(100) facet of HfF4, reaction Hf(hfac)* + F* + Hhfac(g) → Hf(hfac)2* + HF(g) at a top Hf atom (originally bonded to 6 F), 1.52 nm² cell | rev-vdW-DF2//r2SCAN+rVV10 (remark: not checked against measurements; a state may be metastable; crowded by its periodic images) | reaction energy of the ligand's uptake 0.19 eV
fluorinated ZnO(10-10) in the wurtzite structure, 11.9×10¹⁴ F/cm², reaction Zn(OCH3)* + F* + CH3OH(g) → Zn(OCH3)2* + HF(g) at a top Zn atom (originally bonded to 4 F and 1 O), 1.34 nm² cell | r2SCAN+rVV10 (remark: not checked against measurements; the surface is metastable, as it has a lower form) | reaction energy of the ligand's uptake 0.06 eV
(11-20) surface of α-AlF3, reaction Al(CH3)2* + F* + CH4(g) → Al(CH3)3* + HF(g) at a top Al atom (originally bonded to 5 F), 1.39 nm² cell | HSE06-D3(BJ)//r2SCAN+rVV10 (remark: not checked against measurements; a state may be metastable; includes a rearrangement of the surface) | reaction energy of the ligand's uptake 2.47 eV
β-ZrF4(100), reaction Zr(OiPr)* + F* + iPrOH(g) → Zr(OiPr)2* + HF(g) at a top Zr atom (originally bonded to 6 F), 1.54 nm² cell | RPBE//r2SCAN+rVV10 (remark: not checked against measurements; a state may be metastable) | reaction energy of the ligand's uptake 1.00 eV
bare (0001) surface of α-Al2O3, reaction Al(HCOO)* + HCOOH(g) → Al(HCOO)2* + H* (on O) at a top Al atom (originally bonded to 3 O), 1.37 nm² cell | HSE06-D3(BJ)//r2SCAN+rVV10 (remark: not checked against measurements) | reaction energy of the ligand's uptake -3.38 eV
fluorinated m-ZrO2(-111), F areal density 18.0 × 10¹⁴ cm⁻², reaction Zr(OCH3)* + F* + CH3OH(g) → Zr(OCH3)2* + HF(g) at a top Zr atom (originally bonded to already come out onto the surface, 6.4 Å from its site, and has 6 F), in a rebuilt form of the surface, 1.33 nm² cell | RPBE//r2SCAN+rVV10 (remark: not checked against measurements; includes a rearrangement of the surface; the surface has many rebuilt forms, and lower ones may exist; the surface is metastable, as it has a lower form) | reaction energy of the ligand's uptake 0.56 eV
chlorinated monoclinic HfO2(-111), with 9.2 Cl per nm², reaction Hf(C2H5)3* + Cl* + C2H6(g) → Hf(C2H5)4* + HCl(g) at a top Hf atom (originally bonded to 4 O and 3 Cl), 1.31 nm² cell | rev-vdW-DF2//r2SCAN+rVV10 (remark: not checked against measurements; includes the strain of a crowded layer; may include a rearrangement of the surface) | reaction energy of the ligand's uptake 2.68 eV
(0001) facet of LaF3, reaction La* + F* + HCl(g) → LaCl* + HF(g) at a top La atom (originally bonded to 9 F), 1.33 nm² cell | rev-vdW-DF2//r2SCAN+rVV10 (remark: not checked against measurements) | reaction energy of the ligand's uptake -0.10 eV